DFT results

Within r2SCAN+U+rVV10, NiO₂ (space group Pnma) is found to have an electrons' least distance to the next band, among the states near their edge of 0.11 eV, an electron mass in the lightest direction of 0.95 mₑ, an electron mass in the heaviest direction of 1.13 mₑ, a distance from the electrons' edge to the other spin's of 0.00 eV, an electrons' distance to the next band at their edge of 0.39 eV and a holes' least distance to the next band, among the states near their edge of 0.00 eV.